First-principles data

Task: estimate the LAK on r²SCAN geometries result for an O atom (bonded to 3 In and 1 Zn at 2.05 to 2.61 Å) in InGaZnO4 in a low-density amorphous state at 4.75 g/cm³ (pristine, quenched model 8) (remark: such values missed their lab check; a learned potential made the glass).
Answer: nuclear quadrupole coupling constant C_Q of ¹⁷O -2.51 MHz

Task: estimate the HSE result for a C_Al center in alpha-aluminum oxide [R-3c] (most stable configuration of each charge state) (remark: not checked against measurements).
Answer: algebraically smallest eigenvalue of P_ij, the elastic dipole tensor, in the +1 charge state with E_F at the valence-band edge (positive if the crystal expands) -2.9 eV, median eigenvalue of P_ij for q = +1 and E_F = E_v (positive = lattice expansion) -2.9 eV and highest principal component of the elastic dipole tensor, P_max (charge state +1, Fermi level at the valence band maximum, positive for expansion of the host) 15.6 eV